Simulation summary

Q: What does RPBE on r2SCAN geometries give for calcium replacing titanium (Ca_Ti) in hexagonal TiB₂ in P6/mmm (chemical potentials bounded by the elemental phases or spontaneous vacancy formation, competing compounds not considered) (remark: not checked against measurements; may not be converged with the cell's size)?
A: The defect formation energy of dissolved Ca, Ti-rich chemical potentials, bulk Ca reference is 4.07 eV and the defect formation energy of dissolved Ca, B-rich chemical potentials, bulk Ca reference is 0.96 eV.

Q: What does HSE06 ΔSCF on r2SCAN+rVV10 geometries give for a C atom (bonded to 2 H, N and C; C-N 1.52 Å, C-C 1.52 Å; one of 3 alike) of intact adsorbed SiH2(NEt2)2 on bare β-Si₃N₄ (0001) surface (at a coverage of 0.67/nm²) (remark: not checked against measurements; the surface is metastable, as it has a lower form; partly dissociated, with a bond stretched by over 18%; at best metastable, as a reacted form is lower)?
A: The core-level C 1s binding-energy shift relative to C bonded to 2 H, N and C in gaseous SiH2(NEt2)2 is 0.31 eV.

Q: What does binary-encounter-Bethe (BEB) theory on G0W0 levels//ωB97X-D3(BJ) give for gaseous GaCl(NEtMe) (name: chloro(ethylmethylamido)gallium) (remark: not checked against measurements)?
A: The total ionisation cross section σ_ion for 70 eV electrons is 17.9 Å², the total ionisation cross section σ_ion for 100 eV electrons is 17.4 Å², the total ionisation cross section σ_ion for 200 eV electrons is 13.9 Å², the total ionisation cross section σ_ion for 500 eV electrons is 8.33 Å² and the total ionisation cross section σ_ion for 1000 eV electrons is 5.14 Å².

Q: What does r2SCAN+rVV10//rev-vdW-DF2 give for the dissociation of adsorbed CCCHCHO into adsorbed CCCHCO and H on Ir(100) (remark: the same calculation in rev-vdW-DF2 missed its lab check)?
A: The E_a from the adsorbed reactant is 0.64 eV.

Q: What does PBE0-D3(BJ)//ωB97X-D3(BJ) give for the gas-phase DEA channel Fe(CO)₄(PF₃) + e⁻ → Fe(CO)₃(PF₃)⁻ + CO (remark: not checked against measurements; the double hybrid and the other functionals disagree)?
A: The thermodynamic energy threshold E_thr at 0 K is -0.76 eV.

Q: What does rev-vdW-DF2 give for CH₃CH(CH₃)OH* → CH₃CH(CH₂)OH* + H* on acac-precovered Rh(111) (1.9 acac/nm²) (1.57 nm² cell, acac: acetylacetonate)?
A: The C–H distance in the transition state, breaking bond is 1.52 Å, the imaginary frequency of the transition state (magnitude, rigid slab) is 944 cm^-1, the net QTAIM charge on the adsorbate in the transition state is 0.04 e and the zero-point vibrational energy correction to the forward reaction barrier is -0.16 eV.

Q: What does GGA-PBEsol give for perovskite BaTiO₃ with 1 Ba replaced by Ca and 1 Ti by Hf in a supercell of 8 formula units (one quasirandom cell at its zero-stress lattice parameters, R3m space group, pseudocubic axes ordered a ≤ b ≤ c) (remark: not checked against measurements; the cell is polar, so this may be a frozen ferroelectric's response; includes local shifts around the defects)?
A: The polarization estimated from nominal ionic charges is 23.7 μC cm⁻².

Q: What does ωB97M-V/SMD//B3LYP-D4 give for the aqueous oxidation of the Ge-Si bond of GeH3-SiH3 (a cluster model of SiGe) by H2O2 with HCl (3 further explicit waters, etchant at 1 mol/L, its parts already together, one-step oxidation) (remark: this method missed its lab check; the change with temperature is unreliable; ωB97M-V's barriers for Ge and SiGe are far above those from measured etch rates)?
A: The activation free energy at 80 °C (largest rise from the reactants or any earlier minimum) is 146.4 kJ/mol and the log10 of the Eyring rate constant per bond (s⁻¹) at 80 °C and 1 M preassociated etchant is -8.8.

Task: estimate the r2SCAN on r2SCAN+rVV10 geometries result for an antipolar o-Hf₀.₅Zr₀.₅O₂ (211) film (Pbca, freestanding, 5 cation layers thick) (orientation given for a 10.0 Å × 5.2 Å × 5.1 Å cell, alternating hafnium and zirconium planes, biaxial strain ε = +3%, bare surfaces) (remark: not checked against measurements).
Answer: energy of the equally strained parent crystal relative to the unstrained bulk monoclinic (P21/c) phase 100.8 meV per cation

Task: estimate the r2SCAN+rVV10 result for a C atom (in C10H24N3O3W; bonded to N and 3 C; one of 2 alike) of the adsorbed product of the step O-W(NtBu)2(NMe2)* + O3 → O-W(NtBu)2(NMeCH2-OOOH)* (earlier: W(NtBu)2(NMe2)2 binds at O-H and loses NMe2 as HNMe2) on α-cristobalite SiO₂(101) slab with single (Q3) silanols at a coverage of 4.9 nm⁻² (at a coverage of 0.61/nm²) (remark: the product may have lower forms).
Answer: bond length d(C-N) 1.46 Å, interatomic distance between bonded C atoms 1.53 Å and vertical distance above the highest heavy atom of the adsorbate-free surface 2.6 Å

Q: What does PBEsol on HSE06 geometries give for zinc replacing yttrium (Zn_Y) in cubic Y₂O₃ in Ia3̄ (charge +2, spin 3/2, on the Y site with 6 O at a mean 2.28 Å, about C3 symmetry, nucleus: O with 1 Zn at 1.94 Å and 3 Y at 2.30 to 2.36 Å, 2.91 Å from the atom with the most spin, mean of 3 alike) (remark: a lower, rearranged state exists; the ground state is unsure)?
A: The ¹⁷O A_iso is -1.19 MHz, the ¹⁷O anisotropic hfi parameter (A∥ − a)/2 is -3.56 MHz, the electric quadrupole interaction constant eQV_zz/h of O-17 is -3.06 MHz and the local spin population from Voronoi analysis is 0.077 electrons.

Task: estimate the transition-state theory with Eckart tunneling on ωB97M-V//ωB97X-D3(BJ) result for the gas-phase ligand exchange TaH3Cp2 + Al(CH3)3 → TaH2(CH3)Cp2 + AlH(CH3)2 (remark: not checked against measurements).
Answer: base-10 logarithm of the high-pressure-limit probability of reaction per collision at 100 °C -22.7, base-10 logarithm of the high-pressure-limit probability of reaction per collision at 200 °C -19.3, base-10 logarithm of the high-pressure-limit probability of reaction per collision at 300 °C -17.0 and base-10 logarithm of the high-pressure-limit probability of reaction per collision at 400 °C -15.4

Task: estimate the RPBE result for cubic GaSb in F4̄3m ((001)[110] shear loading, all other σ_ij = 0).
Answer: true shear stress at a shear strain of 1.4% 0.48 GPa, true shear stress at a shear strain of 3.5% 1.21 GPa, true shear stress at a shear strain of 7% 2.35 GPa, true shear stress at a shear strain of 10.5% 3.37 GPa, true shear stress at a shear strain of 14% 4.23 GPa and true shear stress at a shear strain of 17.5% 5.04 GPa

Task: estimate the DD-PBE0 on HSE06 geometries result for La on Zr's site next to N on O's site in monoclinic ZrO2 in P21/c (charge -1, spin 1/2, on the O site with 4 Zr at a mean 2.21 Å, about C1 symmetry, nucleus: Zr with 6 O at 2.06 to 2.26 Å and 1 N at 2.28 Å, 2.28 Å from the atom with the most spin) (remark: this charge is never the stable one).
Answer: ⁹¹Zr quadrupole coupling constant C_Q -17.7 MHz and local spin population from Voronoi analysis -0.005 electrons

Q: What does LAK on r2SCAN geometries give for an O atom (neighbours Ga at 1.85 Å (which has 4 O), Zn at 1.89 Å (4 O), Zn at 1.98 Å (4 O), Ga at 2.17 Å (5 O); 2.5 Å from the defect) at interstitial H (charge -1; as H on metal; nearest metals Ga at 1.6 Å, Zn at 2.2 Å, Ga at 2.5 Å, Zn at 2.9 Å and Zn at 3.0 Å) in amorphous GaZnO_x (Ga/Zn = 1/1) (remark: such values missed their lab check; a learned potential made the glass; usually not the lowest form at this charge)?
A: The ¹⁷O quadrupolar coupling constant C_Q is -1.99 MHz and the quadrupole asymmetry parameter η is 0.60.

Task: estimate the HSE result for tantalum at an interstitial site (Taᵢ) in cubic GaAs (charge +2, spin 3/2, about Td symmetry, nucleus: As with 4 Ga at 2.37 to 2.47 Å, 5.05 Å from the atom with the most spin, mean of 4 alike).
Answer: C_Q(⁷⁵As) 60.4 MHz, η 0.00, local spin population from Voronoi analysis 0.003 electrons and s-projected spin magnetization within the atom's PAW sphere 0.001 electrons

Q: What does DLPNO-CCSD(T)/CBS//B3LYP-D4 plus ωB97M-V/SMD solvation give for the conversion of HF + Si(OH)₃(Si(GeH₃)(SiH₃)₂) to SiF(OH)₃ + SiH(GeH₃)(SiH₃)₂ in water (undissociated solutes at 1 mol L⁻¹ in pure water, no explicit solvent molecules) (remark: checked against only a few measurements; the continuum hydrates HF too weakly)?
A: The free energy of reaction ΔG_r (T = 25 °C) is -148.2 kJ/mol.

Q: What does r2SCAN on r2SCAN+rVV10 geometries give for a free-standing rock-salt (Fm-3m) GaN(110) slab with 10 cation layers ((2×2) surface cell of 50 Å², 3 H₂O adsorbed per side) (remark: not checked against measurements; the film's outer layers changed phase; sensitive to the arrangement of H)?
A: The magnitude of the vacuum potential step across the slab is 0.01 eV.

Task: estimate the PBEsol ΔSCF on r2SCAN+rVV10 geometries result for a C atom (bonded to 3 H and N; one of 8 alike) of intact adsorbed Zr(NMe2)4 on pristine p(2×2)-reconstructed Ge(100) with buckled dimers (at a coverage of 0.78/nm²) (remark: its lab check passed, but had no case like this).
Answer: C 1s BE (vs. E_vac of the adsorbate-free surface, one-point calibration to experiment) 290.38 eV

Q: What does r²SCAN give for gold replacing hafnium (Au_Hf) in cubic HfC in Fm3̄m (remark: not checked against measurements)?
A: The defect formation energy of dissolved Au, chemical potentials fixed by bulk Au and bulk Hf is 7.41 eV.

Task: estimate the PBEsol + harmonic transition-state theory on rescaled r2SCAN geometries and vibrations result for a single C atom inserted into amorphous TaN (averaged over cells, tunneling neglected) (remark: not checked against measurements; a most stable site has a host atom moved to another place, and a lower one may have been missed; an unconverged hop may be higher; leaves out a cell with no converged saddle; for H in metallic glasses such barriers are mostly above the measured ones; a learned potential made the glass; may be off by several orders of magnitude).
Answer: log₁₀ D (D in m²/s) at 25 °C -75.0, log₁₀ D (D in m²/s) at 100 °C -61.2 and log₁₀ D (D in m²/s) at 400 °C -36.8

Q: What does r2SCAN+rVV10 give for a wurtzite Al₀.₆₇Sc₀.₃₃N(0001) capacitor with short-circuited Mo(110) electrodes (8 cation planes thick, ordered alloy with zigzag chains of the rarer cation, bcc Mo strained to fit the film, abrupt single-domain model, with Pt in place of the metal of the electrode's first plane at its top interface, at the top electrode) (remark: this method missed its lab check; an electrode reconstructed; includes any change in the interface's bonding)?
A: The Φ_n(P away from electrode) − Φ_n(P toward electrode) is 0.28 eV and the effective screening length λ_eff is 0.012 Å.

Task: estimate the HSE result for near-interfacial V_O defect with one Cl atom added, a-HfO₂ on a-SiO₂ (in the amorphous HfO₂, 5.5 Å away from interface 1) (remark: one site in one model).
Answer: net spin magnetic moment in charge state +3 0.00 Bohr magnetons, nearest-neighbor distance of the Cl atom, to O, charge state +3 1.658 Å and partial charge of the chlorine atom from intrinsic atomic orbitals, charge state +3 0.41 e

Q: What does optB86b-vdW on r2SCAN geometries give for Os on Nb's site in Nb2N in P-31m (rich limits set by the pure elements or spontaneous vacancies, ignoring other compounds) (remark: not checked against measurements)?
A: The defect formation energy of dissolved Os, Nb-rich chemical potentials, bulk Os reference is 2.59 eV and the defect formation energy of dissolved Os, N-rich chemical potentials, bulk Os reference is 1.01 eV.

Q: What does r2SCAN+rVV10 give for the reaction In-O + NH3 → In-NH2 + H-O of one molecule with one In-O bond in amorphous In2O3 (at one 2.1 Å bond picked for a low transition state, with the attacked In bonded to 5 O, and the leaving O to 4 In at angles of 109°, 122° and 123° to the bond, at the transition state) (remark: a learned potential made the glass; other bonds change too; leaves out any barrier to the bond's final parting)?
A: The wavenumber of the imaginary mode with the remaining glass immobilised is 319 cm^-1, the internuclear distance r between the attacked indium and the leaving oxygen is 2.36 Å, the interatomic distance from the attacked In center to the N of the reacting molecule is 2.58 Å, the separation of the migrating hydrogen from the molecule-derived nitrogen is 1.24 Å and the distance between the leaving-group oxygen and the transferring hydrogen is 1.18 Å.

Q: What does r2SCAN + one-dimensional multiphonon theory with HSE06 coupling give for a defect pair of a substitutional bismuth dopant and a substitutional carbon dopant (Bi_Si–C_Si) in diamond cubic Si (M_tot = 0 μ_B at q = +1, M_tot = 1 μ_B at q = 0) (remark: from an extrapolated curve; depends on where the coupling is taken; such values missed their lab check badly, and real capture can be far faster)?
A: The direct non-radiative multiphonon capture cross-section for holes at 300 K, defect initially in charge state 0 is 3.1e-17 cm².

Task: estimate the RPBE on rescaled rev-vdW-DF2 geometries result for subsurface H interstitial in Ru(101̄1) (1.5 × 10¹⁴ H atoms/cm², most stable position in the 2.15–4.3 Å depth range) (remark: the same calculation in rev-vdW-DF2 missed its lab check on pure metals).
Answer: E − E(H on surface) 0.90 eV

Q: What does optB86b-vdW on r2SCAN geometries give for gallium diffusion via vacancies in tetragonal TiTaN₂ in I4₁/amd (ordered alloy, substitutional on the N site, paired with a N vacancy) (remark: the same calculation in r2SCAN missed its lab check; diffusion in real samples may be far faster)?
A: The E_a for diffusion, equilibrium c_v, vs. N₂ is 4.57 eV.

Task: estimate the r²SCAN result for dissolved Pt in Pd2Si in P-62m (rich limits set by the pure elements or spontaneous vacancies, ignoring other compounds) (remark: not checked against measurements; this route is in doubt).
Answer: equilibrium E_a for interstitial diffusion from the ground-state site, Pd-rich 2.08 eV and equilibrium E_a for interstitial diffusion from the ground-state site, Si-rich 2.97 eV

Task: estimate the TASK result for an O vacancy with 2 H atoms added near the interface between orthorhombic Hf₀.₅Zr₀.₅O₂(100) and amorphous Al₂O₃ (in the amorphous Al₂O₃, 0.7 Å away from interface 1) (remark: one site in one model; one charge is only metastable; the passivant doesn't stay bonded at the defect; the same calculation in HSE06 missed its lab check).
Answer: thermodynamic transition level (+3/+2) with respect to the valence band maximum of orthorhombic Hf₀.₅Zr₀.₅O₂ 0.17 eV

Q: What does r2SCAN+rVV10 give for the ligand transfer O* + SF4 → O-SF3* + F*, which hands F to a top Cu atom (originally bonded to 3 O) on bare CuO(111) surface (1.39 nm² surface cell) (remark: not checked against measurements; r2SCAN+rVV10 distorts this crystal's cell)?
A: The reaction energy with the separated reactants as the zero of energy is -1.35 eV.

Q: What does r2SCAN ΔSCF on HSE06 geometries give for a Si atom (bonded to 1 F at 1.58 Å and 3 O at 1.61 Å; bonded to the added F; 5.7 Å into the amorphous SiO2 from the other interface) at a Si dangling bond (backed by three O) with added F (charge 0; 5.6 Å into the amorphous SiO2 from the interface) in a stack of nitrided SiO2 on Si(001) (remark: atoms' shifts narrowly missed their lab check; one small model of the interface; the frozen core made Si's shifts 12% too large in test molecules; includes this model's interface dipole)?
A: The Si 2p core-level binding-energy shift ΔE_B from the average peak position inside the pristine silicon is 4.59 eV.